DFT results

Phosphorus trapped by the titanium vacancy in hexagonal Ti2AlC in P6_3/mmc (5 Ti and 7 Al neighbouring P, after migration of one Al from its own sublattice to that of Ti) was studied in r2SCAN, where its closest P-Ti contact equals 2.68 Å, its closest P-Al contact equals 2.93 Å and its P–vacancy distance (vacancy on the nearest ideal Al site) equals 0.31 Å.